{"compound": "BaZnS2", "space_group": "C2/c", "system": "(010) surface", "method": "r2SCAN+rVV10", "γ_surf [J m⁻²]": 0.4}
{"compound": "NaY2Au4", "space_group": "I4/mmm", "method": "r²SCAN", "rigidity modulus [GPa]": 25, "Young modulus [GPa]": 61}
{"compound": "SnPt4Si3(10-1)", "space_group": "P2_1, monoclinic", "method": "r²SCAN", "γ_surf [J m⁻²]": 1.0}
{"compound": "Sr2BaSiO5", "space_group": "I4/mcm, tetragonal", "method": "HSE", "formation energy [eV/atom]": -3.0}
{"compound": "V2Gd2O2Se3", "space_group": "P3m1, trigonal", "system": "neutral vacancy on the vanadium sublattice (v_V), under vanadium-rich conditions", "method": "r²SCAN", "formation energy [eV]": 1.8}
{"compound": "Zr4RbO2N3", "space_group": "P6_3/mmc, hexagonal", "method": "r²SCAN", "formation energy [eV/atom]": -2.2}
{"compound": "Al2Zn12LiCs", "space_group": "P-3m1, trigonal", "method": "r2SCAN+rVV10", "bulk modulus [GPa]": 64}
{"compound": "Al2CaBaLi2N4", "space_group": "P2_1/c, monoclinic", "method": "r²SCAN", "rigidity modulus [GPa]": 62, "Young modulus [GPa]": 151}